- Sn2SSe3 (P3m1), at 1.5 GPa: PBE+D3(BJ) relative volume change -4.175 %
- RuFe7 (P-6m2, No. 187), external pressure of 4 GPa: DFT-r2SCAN (remark: doubtful) relative volume change -1.206 %